Calculated properties

## silicon (100) surface in the 2×1 reconstruction with one hydrogen atom at each end of every dimer, etch step (*Si)2(*SiH)SiF + HF(g) → (*Si)(*SiH)SiF2 + *SiH (HF breaking the Si-Si back bond; biaxially strained by +2%), simulation box with 1.23 nm² in-plane area
transition-state theory on RPBE//r2SCAN+rVV10 results
remark: r2SCAN+rVV10 missed its lab check on barriers
log10 of the elementary-step rate per free surface site in s⁻¹ from the gas at p = 1 Torr and T = 25 °C: -20.6
log10 of the elementary-step rate per free surface site in s⁻¹ from the gas at p = 1 Torr and T = 250 °C: -10.5
log10 of the elementary-step rate per free surface site in s⁻¹ from the gas at p = 1 Torr and T = 600 °C: -5.0